amorphous SiO₂ slab bearing 4.1 OH per square nanometer of surface, band of the rock of CH3 bonded to Si (the 2nd highest in wavenumber of 3 such; one mode per cell) at the reacting site after the step O-H* + O-SiMe2(NMe2)* → (O)2SiMe2* + HNMe2 (earlier: SiMe2(NMe2)2 binds at O-H and loses NMe2 as HNMe2), 1.5 nm² cell
functional: DFT (PBEsol)
remark: such values missed their lab check in r2SCAN+rVV10; one small patch, and a learned potential made the glass; the product may have lower forms
harm. freq.: 718 1/cm